| Formula | Space group | Case | Functional | Remark | Result | experiment |
|---|---|---|---|---|---|---|
| Al4NAs3 | Amm2 | +3% biaxial strain in the (010) plane | GFN1-xTB (tight binding) | doubtful: it relaxed to a cell whose proportions differ from the given one's by over 8%; without LO-TO splitting | highest-frequency Γ mode without LO–TO splitting 451 cm^-1 | - |
| Cu2Ga2SeTe3 | C2 | -3.6% biaxial strain in the (001) plane, other dimensions held | r2SCAN+SOC | - | calculated smallest direct gap 0.800 eV | - |
| trigonal SrCuO6I | P312 | - | GGA-PBEsol | - | lowest zone-center optical phonon frequency (negative if imaginary) 120.9 cm^-1 | - |
| tetragonal BaBiO2Cl | I4mm | - | PET-OMat-S (machine-learned potential) | - | average volume per atom 23 A^3/atom | - |
| Ti2AlN | R-3m | - | GGA-PBEsol | - | basal-plane resistivity due to electron-phonon scattering at 300 K 21.58 micro-ohm cm; phonon contribution to the c-axis resistivity at 300 K 20.75 micro-ohm cm; e-ph coupling constant 0.287; electronic mean free path at T = 300 K 8.599 nm | Ti2AlN (P63/mmc): resistivity = 34.3 μΩ cm (300 K, residual resistivity ratio 2.8), resistivity = 25 μΩ cm (300 K, residual resistivity ratio 8.6) |
| orthorhombic Cd2ZnSe3 | Cmc2_1 | - | r2SCAN meta-GGA | - | average volume per atom 27 A^3/atom | - |
| HfPt2Ag | P4/mmm | - | mBEEF | - | heat of formation -0.8 eV/atom | - |
| YCo2Si2 | I4/mmm | on the lattice of YAu2Si2 | HSE06 hybrid DFT | - | calculated band gap E_g 0.0 eV | - |